- amorphous InGaZnO$_{4}$ generated with a cooling rate of 270 K/ps, Zn atom (neighbours O at 1.91 and 1.96 Å; H at 1.55 Å; nearest metal Zn at 3.03 Å; 1.55 Å from the defect) at interstitial H (charge -1; as H on metal; nearest metals Zn at 1.6 Å, Ga at 2.4 Å, Ga at 2.6 Å, Zn at 3.3 Å and Zn at 3.4 Å): DFT (r2SCAN) (remark: not checked against measurements; a learned potential made the glass; usually not the lowest form at this charge; includes a lasting rearrangement of the glass; without the cell's charged background, about 0.2 eV higher per unit of positive charge; with the core hole its sign may differ) ΔE$_{B}$(Zn 1s, initial state) with respect to the pristine-film Zn average 0.73 eV, ΔE$_{B}$(Zn 1s, initial state) with respect to the same site in the defect-free cell 0.83 eV
- Cu_Ga + H near the interface of amorphous Al$_{2}$O$_{3}$ on amorphous InGaZnO$_{4}$, 1.9 Å into the a-InGaZnO$_{4}$ from interface 1: hybrid DFT (HSE06) (remark: one site in one model) integrated spin density in charge state +1 0.00 μ_B
- isolated Rb⁰–Pd⁰ atom pair, head-on impact, CM-frame energies, lowest electronic state obtained: scalar-relativistic PBE0 (remark: not checked against measurements) apsis of the collision at 1 eV 1.959 Å, apsis of the collision at 3 eV 1.829 Å, apsis of the collision at 10 eV 1.624 Å, apsis of the collision at 30 eV 1.399 Å, apsis of the collision at 100 eV 1.137 Å, apsis of the collision at 300 eV 0.908 Å
- Si(100)-(2×1), with one H on each dimer atom, surface Si atom (bonded to 3 Si, and to Si of the adsorbate; level with the adsorbate-free surface's top heavy atom) beside the adsorbed product of the step Si-H* + Si(nPr)Cl3 → Si-Si(nPr)Cl2* + HCl, coverage 0.85 per nm²: r²SCAN+rVV10 (remark: the product may have lower forms) shortest Si–Si bond length 2.36 Å, maximum Si–Si bond length 2.41 Å, bond distance r(Si–Si) to the adsorbate 2.34 Å
- intermediate in the gas-phase ligand-exchange reaction CuI + Al(CH$_{3}$)$_{3}$ → Cu(CH$_{3}$) + Al(CH$_{3}$)$_{2}$I, singlet state, old and new bonds both present: PW6B95-D3(BJ)//ωB97X-D3(BJ) (remark: not checked against measurements) enthalpy minus the summed enthalpies of the isolated reactants, all at 298 K -133.2 kJ/mol
- bond scission in Mo(NH$_{3}$)(CO)$_{2}$* to give Mo(NH$_{3}$)(CO)* and CO* on a β-Mo$_{2}$N(001) slab terminated by Mo and N atoms: harmonic transition-state theory on optB88-vdW//rev-vdW-DF2 (remark: the same calculation in rev-vdW-DF2 missed its lab check on barriers; the surface itself rearranges; no saddle, as the path falls straight to the products) decadic logarithm of the forward rate coefficient in s⁻¹ at 200 °C 3.5, decadic logarithm of the forward rate coefficient in s⁻¹ at 300 °C 5.3, decadic logarithm of the forward rate coefficient in s⁻¹ at 400 °C 6.5
- In$_{2}$O$_{3}$ in the amorphous state, In atom (bonded to 7 O; 3.68 Å from the defect) at an O vacancy (charge +2; the missing O was bonded to 3 In; nearest metals In at 2.2 Å, In at 2.6 Å, In at 2.7 Å, In at 3.4 Å and In at 3.7 Å): DFT (r2SCAN) (remark: such values missed their lab check, which had only other elements; a learned potential made the glass; includes a lasting rearrangement of the glass) C_Q(¹¹⁵In) 38 MHz, EFG asymmetry parameter η 0.80
- parallel-plate capacitor of wurtzite-type Al$_{0.67}$Sc$_{0.33}$N(0001) with both V(001) plates grounded, 8 cation planes thick, ordered alloy with zigzag chains of the rarer cation, bcc V strained to fit the film, single domain, planes counted from the interface that the polarization points away from: r²SCAN+rVV10 (remark: not checked against measurements; the electrode is strained by up to 5.4%; an interface reacted) layer-projected DOS at the Fermi energy, cation layer 1 0.055 per eV per cation, layer-projected DOS at the Fermi energy, cation layer 2 0.0053 per eV per cation, layer-projected DOS at the Fermi energy, cation layer 3 0.00072 per eV per cation, layer-projected DOS at the Fermi energy, cation layer 4 0.00027 per eV per cation, layer-projected DOS at the Fermi energy, cation layer 5 0.0010 per eV per cation, layer-projected DOS at the Fermi energy, cation layer 6 0.0057 per eV per cation
- the gas-phase reaction AsH2(OiPr) → AsH3 + Me2CO: r²SCAN-D4//PBE0-D3(BJ) (remark: not checked against measurements) Δ‡H at 298 K (one step) 251.4 kJ/mol
- diamond-cubic germanium in Fd-3m, vacancy-Bi pair (Va$_\text{Ge}$–Bi$_\text{Ge}$), total magnetization (μB): 2 for q = -1, 1 for q = -2: hybrid DFT (HSE06) (remark: the spin is unsure; depends on the cell's size; such values missed their lab check) relaxation energy in charge state -1, from the equilibrium geometry of charge state -2 0.05 eV, Huang–Rhys factor in charge state -1, starting from the geometry of charge state -2 3.8, accepting-mode phonon energy ħΩ for charge state -1, along the -1/-2 configuration coordinate 12 meV, relaxation energy in charge state -2, from the equilibrium geometry of charge state -1 0.06 eV, Huang–Rhys factor in charge state -2, starting from the geometry of charge state -1 4.4, accepting-mode phonon energy ħΩ for charge state -2, along the -1/-2 configuration coordinate 13 meV
- wurtzite gallium nitride in P6$_{3}$mc, vacancy-Si pair (Va$_\text{Ga}$–Si$_\text{Ga}$), charge +1, spin 3/2, about C1 symmetry, nucleus: Ga with 4 N at 1.93 to 1.94 Å, 3.89 Å from the atom with the most spin, mean of 2 alike: r²SCAN on HSE06 geometries (remark: a state with opposed spins is lower; the ground state is unsure) ⁶⁹Ga quadrupolar coupling constant C$_{Q}$ 10.5 MHz, net spin within the atom's Voronoi cell -0.006 electrons
- 2H-aluminum nitride, Al-site Mg, charge 0, spin 1/2, about C3v symmetry, nucleus: N with 3 Al at 1.84 to 1.88 Å and 1 Mg at 1.99 Å, 3.33 Å from the atom with the most spin, mean of 3 alike: hybrid DFT (HSE06) ¹⁴N isotropic hyperfine coupling constant 1.42 MHz, nitrogen-14 anisotropic hyperfine parameter (A∥ − a)/2 2.09 MHz, net spin within the atom's Voronoi cell 0.038 electrons, spin-up minus spin-down s occupation in the atom's PAW sphere 0.001 electrons, p-orbital spin population in the atom's PAW sphere 0.028 electrons